With PBEsol ΔSCF on r²SCAN+rVV10 geometries, we obtain for a C atom (bonded to 3 H and Al) of intact adsorbed AlMe2Cl on clean monoclinic ZrO2(-111) slab (coverage = 0.75/nm2) (remark: not checked against measurements) a C 1s photoelectron binding-energy shift ΔEb, taking C bonded to 3 H and Al in gaseous AlCl(CH3)2 as zero of -1.59 eV. Calculations on an O atom (bonded to 2 In and 1 Ga; 2.68 Å from the defect) at an O vacancy holding one H (charge +1; as H on metal; the missing O was bonded to 3 In and 1 Ga; nearest metals Ga at 1.9 Å, In at 2.3 Å, In at 2.6 Å, In at 2.7 Å and Ga at 3.6 Å) in amorphous In-Ga oxide (In:Ga = 1:1) with r²SCAN (remark: such values missed their lab check; a learned potential made the glass) yield an oxygen-17 quadrupolar coupling C_Q of 5.24 MHz and a quadrupolar asymmetry of 0.56. Calculations on the P_Si-Sn_Si associate in alpha-quartz SiO2 (P3221) (charge state 0, total spin 1/2, approximate point group C1) with r²SCAN on HSE06 geometries yield a total oxygen spin population of 0.51 electrons, a total phosphorus spin population of 0.01 electrons, a total silicon spin population of 0.01 electrons and a total tin spin population of 0.47 electrons. Calculations on ZnO (P63mc) with Ta on 6.25% of the Zn sites (2.6×10²¹ cm⁻³) (periodic array of neutral dopants, at the undoped r2SCAN lattice, site symmetry 1, no spin-orbit coupling) with LAK on r²SCAN geometries (remark: not checked against measurements; the host is distorted throughout the cell; another form is close in energy, and other methods may prefer it; its carriers are neither clearly free nor bound; the conduction band edge is ill-defined) yield a ΔE of the lowest split CBM level (doped minus undoped) of -0.698 eV, an unfolding weight of the lowest-energy CBM sublevel of 57 %, a shift with doping of the next-to-lowest level of the split conduction band minimum (CBM) of 1.189 eV and a spectral weight of the second-lowest CBM-derived level of 28 %. Calculations on the reaction SiH2Cl* → SiHCl* + H* (decomposition of an adsorbed fragment; the group's H moves to a surface Si atom that is two bonds from its site) at the two atoms of one dimer (Si-SiH2Cl and Si-Cl) on otherwise clean Si(001)-2×1 under +1.5% in-plane strain (2.44 nm² slab cell) with r²SCAN+rVV10 (remark: this method missed its lab check on barriers; a bare dimer is flat rather than buckled in some state; a spin crossing wasn't calculated; on this stretched face a flat dimer may be lower; the reference surface relaxed to a lower form) yield an activation energy of 0.90 eV. With ωB97M-V/C-PCM//B3LYP-D4, we obtain for the wet-etch step in which aqueous HF2⁻ breaks the Si-H bond of the silicon model cluster SiH(SiH3)(OH)-H (microsolvated by 3 extra waters, 1 mol/L etchant, associative route) (remark: this method missed its lab check; the change with temperature is unreliable) a log10(k_Eyring/s⁻¹) per bond at 80 °C with 1 mol/L etchant of 2.8. Calculations on an O atom (neighbours Zn at 1.81 Å (which has 3 O), Zn at 1.85 Å (4 O), Zn at 1.94 Å (4 O)) in amorphous oxide with a metal composition of In:Ga:Zn = 2:1:3 (quenched sample no. 5, free of defects, convolved with a 1 eV broadening function, energies calibrated on the observed peak of ZnO) with r²SCAN with half a core hole (remark: not checked against measurements; a learned potential made the glass) yield an O K-edge absorption intensity at the top of peak 1 of 3 (as a cross section) of 0.79 Mb, an O K-edge absorption cross section at the 2nd of 3 peaks of 1.14 Mb and an O K-edge NEXAFS cross section at the 3rd of 3 maxima of 0.70 Mb. With HISS, we obtain for interstitial oxygen in amorphous InGaZnO4 (remark: a learned potential made the glass; not checked against measurements; it may sooner change its charge at some sites; a lower hop is often missed) a standard deviation over sites of the lowest single-hop barrier (charge -2, the spare oxide ion moves on) of 0.39 eV. With r²SCAN, we obtain for an O atom (bonded to 3 Zn; to 4 Zn without the defect; 3.74 Å from the defect) at interstitial H (charge -1; as a hydroxyl; nearest metals Zn at 2.3 Å, Zn at 2.3 Å, Ga at 2.4 Å, Zn at 2.4 Å and Zn at 2.6 Å) in amorphous Ga-Zn oxide (Ga:Zn = 1:5) (remark: such values missed their lab check; a learned potential made the glass; it may ionize in a larger cell; metals trap two of the electrons, and in HSE06 such forms are almost never as stable as charge +1) an oxygen-17 quadrupolar coupling C_Q of 2.00 MHz and a quadrupolar asymmetry of 0.89. With LDA on rescaled PBEsol geometries, we obtain for the (3 3 -2) facet of MoSi2 (C11b structure, unreconstructed, vicinal to (110), lowest-energy step termination in PBEsol at midway chemical potentials, least-coordinated atom Si with 5 neighbours, 1 extra Si atom per period beyond the crystal and terraces) (remark: not checked against measurements) an electron work function of 4.48 eV. Calculations on the reaction 1/2 Br2(g) → Br(surface) on initially bare Al(100), after adsorbing 6.3 Br per nm² (1.27 nm² cell) with RPBE//r²SCAN+rVV10 (remark: r2SCAN+rVV10 missed its lab check; a rebuilt layer, which a real surface needn't reach) yield a cumulative average reaction energy up to this coverage, starting from zero of -1.57 eV and a mean energy change of the reaction on going from 3.1 nm⁻² to this coverage of -1.52 eV. With PBEsol on r²SCAN geometries, we obtain for Ge migration by the vacancy mechanism in VN (P-6m2) (on V's site, paired with a vacancy of V, rich limits set by the pure elements or spontaneous vacancies, ignoring other compounds) (remark: the same calculation in r2SCAN missed its lab check; a structure wasn't relaxed in its final electronic state; diffusion in real samples may be far faster) an activation energy for diffusion including vacancy formation in the vanadium-rich limit of 7.18 eV and an activation energy for diffusion including vacancy formation in the nitrogen-rich limit of 4.42 eV. With optB88-vdW//rev-vdW-DF2, we obtain for the reaction Zn(C2H5)2(g) + 1/2 [CoCl2]2(g) → Co(s) + ZnCl2(g) + C2H4(g) + C2H6(g) (remark: this method missed its lab check, putting depositions too far uphill) a reaction energy without zero-point or thermal corrections of -2.09 eV, a Gibbs free energy change at 200 °C for gaseous reactants and products each at 1 bar of -2.87 eV, a Gibbs free energy change at 300 °C for gaseous reactants and products each at 1 bar of -3.02 eV and a Gibbs free energy change at 400 °C for gaseous reactants and products each at 1 bar of -3.16 eV. With r²SCAN, we obtain for a Ga atom (bonded to 4 O; 3.96 Å from the defect) at interstitial H (charge -1; as H on metal; nearest metals Zn at 1.6 Å, Ga at 1.7 Å, Ga at 3.0 Å, Ga at 3.1 Å and Ga at 3.6 Å) in amorphous Ga-Zn oxide (Ga:Zn = 5:1) (remark: not checked against measurements; a learned potential made the glass; usually not the lowest form at this charge; without the cell's charged background, about 0.2 eV higher per unit of positive charge; with the core hole its sign may differ) a Ga 1s XPS binding energy shift (initial-state approximation) referenced to the mean of all Ga sites in the defect-free film of 0.08 eV and a Ga 1s binding energy shift in the initial-state approximation, relative to the same atom without the defect of 0.03 eV. Calculations on the Mg_Al-H_i associate in alpha-Al2O3 (R-3c) (total magnetic moment 0 μB for q = 0 and 1 μB for q = -1, metastable configuration at q = 0) with r²SCAN (remark: one charge is never the lowest (negative U); such energies were too low in their lab check) yield an optical ionization energy (vertical) for electron detrapping from charge -1 of 5.59 eV and a photon energy of vertical emission on hole capture at charge -1, if radiative of 1.56 eV. With PBEsol ΔSCF on r²SCAN+rVV10 geometries, we obtain for a surface Ru atom (bonded to 9 Ru, and to Br of the adsorbate; level with the adsorbate-free surface's top heavy atom; one of 3 alike) beside intact adsorbed SiBr4 on uncovered (0001) face of ruthenium (coverage = 0.99/nm2) (remark: its lab check passed, but had no case like this; at best metastable, as a reacted form is lower) an EB(Ru 3d5/2) (EF = 0, calibrated to one experimental line) of 279.73 eV and a Ru 3d5/2 CLS relative to the substrate component of -0.26 eV. Calculations on the O_N-V_N associate in beta-Si3N4 (N sites: CN = 3 to Si, d_avg = 1.73 Å, and CN = 3 to Si, d_avg = 1.74 Å, M = 0 μB (q = +2), 1 μB (q = +1), metastable at q = +1) with HISS (remark: one charge is never the lowest (negative U); the pair isn't bound at some charges; such values missed their lab check) yield a reorganisation energy λ for q = +2, starting at the q = +1 equilibrium geometry of 1.00 eV, an electron–phonon coupling strength (Huang–Rhys factor) in charge state +2, from the geometry of charge state +1 of 20, an effective phonon energy ħΩ in charge state +2, along the +2/+1 configuration coordinate of 44 meV, a reorganisation energy λ for q = +1, starting at the q = +2 equilibrium geometry of 0.99 eV, an electron–phonon coupling strength (Huang–Rhys factor) in charge state +1, from the geometry of charge state +2 of 20 and an effective phonon energy ħΩ in charge state +1, along the +2/+1 configuration coordinate of 42 meV. With DD-PBE0 on HSE06 geometries, we obtain for Cl incorporated on the C sublattice adjacent to vanadium incorporated on the Si sublattice in 4H-SiC (4H, charge 0, S = 1, quasi-cubic C and Si sites, approx. Cs symmetry) a total carbon spin population of 0.08 electrons, a total chlorine spin population of 0.04 electrons, a total silicon spin population of 0.12 electrons and a total vanadium spin population of 1.76 electrons. Calculations on an O atom (bonded to 1 In and 3 Zn at 1.94 to 2.07 Å) in indium zinc oxide (amorphous, 1 In per 2 Zn) (pristine structure from quench run 6) with r²SCAN with semicore states (remark: such values missed their lab check; a learned potential made the glass) yield an oxygen-17 quadrupolar coupling C_Q of -2.66 MHz. Calculations on the 4H polytype of SiC (P6₃mc) with beryllium substituted for 6.25% of its carbon atoms (3.0×10²¹ dopants per cm³) (periodic neutral impurity centers of 3m symmetry, pseudo-cubic site with a first shell of 4 Si, pristine r2SCAN lattice vectors, non-SOC calculation) with HSE06 on r²SCAN geometries (remark: not checked against measurements; another form is close in energy, and other methods may prefer it; one dopant per cell can't show mixed charge states) yield a free carriers per dopant in the host bands of 0.00. Calculations on Sn–N bond breaking by HF2⁻(aq) in the Sn(OH)3-NHSn(OH)3 cluster model of an oxidized Sn nitride surface (3 added explicit waters, c(etchant) = 1 mol/L, via initial addition of the new group to the metal) with ωB97M-V/C-PCM//B3LYP-D4 (remark: this method missed its lab check; includes the metal's uptake of water; the metal may hold too few waters; forms with a further bridge, which can be much lower, were left out) yield a ΔG(separated reactants → product complex) at 25 °C of -191.2 kJ mol⁻¹. Calculations on interstitial H in amorphous In-Si-Zn oxide (In:Si:Zn = 3:1:2) (145-atom sample no. 1) with DD-PBE0 (remark: a learned potential made the glass; not checked against measurements) yield an E_CBM − ε(+1/-1) for the lowest-energy site at each q (hydride only at q = -1) of -0.56 eV and an Ec − E(+1/-1), lowest-energy site for each charge state of -0.33 eV. With r²SCAN, we obtain for the point defect Ti_Ga in zinc blende GaSb (minimum-energy configuration at every charge state) (remark: not checked against measurements) a ΔV_rel (q = -1, EF = EV) of 8.1 Å3, a relaxation volume (charge state -1, electron reservoir at the CBM) of -14.5 Å3, a strain derivative of the defect formation energy, dE_f/dε, for biaxial tension in the (001) plane, q = -1, EF at the VBM of -31 meV/% and a dE^f/dε under [110] uniaxial tension, charge state -1, EF = EV of -15 meV/%. With PW6B95-D3(BJ)//ωB97X-D3(BJ), we obtain for gaseous Re(CH3CH(CH3)O)Cl4 (remark: the singlet is spin-contaminated, so the true gap may be twice this; strong spin-orbit coupling is left out) a singlet energy relative to the triplet of 26.5 kJ mol⁻¹. With RPBE+D4, we obtain for Cu at the coincidence interface of Mo(110) with two sheets of graphene (one solute atom per 1.12 nm², matched at 16:22 surface cells, rotated by 6.2°, graphene strained by -0.1% and -2.6%) (remark: the same calculation in r2SCAN missed its lab check; an idealized interface, with no sites tried inside the graphene; its dispersion energy is unsure; its electronic state is unsure) a change in ideal cleavage energy per impurity atom with the impurity staying on graphene (Rice–Wang, negative if weakening) of 3.21 eV. Calculations on an O vacancy holding one H in amorphous Sn-Zn oxide (Sn:Zn = 1:1) (Fermi level at the conduction band minimum, against ½O2 and ½H2) with HISS (remark: a learned potential made the glass; not checked against measurements) yield a standard deviation of the formation energy over sites, charge state +1 of 0.58 eV. With r²SCAN ΔSCF on r²SCAN+rVV10 geometries, we obtain for an O atom (in HO4Ru; bonded to H and Ru; accepting an H bond from O) of reacted RuO4 (turned into HO4Ru (with H from the slab, on Ge)) on Ge(100)-(2×1):H,OH with one of each on every dimer and all OH along the same edge of the row (coverage = 0.78/nm2) (remark: its lab check passed, but had no case like this; other products may be lower) an EB(O 1s) (adsorbate-free surface E_vac = 0, calibrated to one experimental line) of 535.88 eV. With r²SCAN+rVV10//rev-vdW-DF2, we obtain for the reaction Ir(C2H4)2(Cp)* + O* → Ir(cyclo[CCHCHCHCH])(C2H4)2* + OH* on Ir(111) precovered with 5.0 O per nm² (1.61 nm² cell) (remark: the same calculation in rev-vdW-DF2 missed its lab check on clean surfaces' barriers; a lower path, on which other bonds change too, may exist; the clean surface was searched harder than the layer; the clean surface's cell may differ in width) a change in apparent activation energy relative to the clean surface, both measured from the gas phase of 0.25 eV. With DD-RSH-CAM, we obtain for the point defect Al_La in A-type La2O3 (remark: r2SCAN misplaces the host's 4f levels; the carriers may be the host's own; a charge may not be stable; the host's gap may be too wide) a charge-state transition level (3+/2+) referenced to the VBM of 1.49 eV, a charge-state transition level (3+/2+) under the CBM of 4.74 eV, a charge-state transition level (2+/0) referenced to the VBM of 1.85 eV and a charge-state transition level (2+/0) under the CBM of 4.39 eV. Calculations on the dissociation of adsorbed SiH3N(CH3)2 into adsorbed N(CH3)2 and SiH3 on the Ni/Si-terminated NiSi(111) surface bearing 1.9 acetylacetonate (acac) per nm² (1.54 nm² cell, acac: acetylacetonate) with harmonic transition-state theory on RPBE//rev-vdW-DF2 (remark: an adsorbed state may be short-lived; no saddle, and the path may rise further; may be too fast, as any rise to the separated fragments isn't counted; the reactant is unbound in this method, so this means little) yield a log10 of the forward rate coefficient in s⁻¹ at 200 °C of 3.8, a log10 of the forward rate coefficient in s⁻¹ at 300 °C of 5.0 and a log10 of the forward rate coefficient in s⁻¹ at 400 °C of 5.8. With r²SCAN+rVV10, we obtain for a freestanding anatase (I41/amd) TiO2 (100) slab with 8 cation layers (2×1 cell, 2 × (O → 2 Cl) on each face, 72 Å² cell) (remark: not checked against measurements) an interlayer separation Δz between cation planes 1 and 2 (plane 1 at the surface, two-face average) of 1.917 Å, an interlayer separation Δz between cation planes 2 and 3 (plane 1 at the surface, two-face average) of 1.903 Å, an interlayer separation Δz between cation planes 3 and 4 (plane 1 at the surface, two-face average) of 1.903 Å and an interlayer separation Δz between cation planes 4 and 5 (plane 1 at the surface, two-face average) of 1.890 Å. Calculations on the second transition state for cleavage of the Si-N bond in the silicon nitride cluster model Si(NH2)3-NH2 by aqueous OH⁻ (4 further explicit waters, etchant at 1 mol/L, associative path; at this point: H transfer) with ωB97M-V/SMD//B3LYP-D4 yield a WBI(Si–N_leaving) of 0.52, an IAO partial charge of the central Si of 1.70 e and an IAO-derived partial atomic charge on the N being displaced of -0.90 e.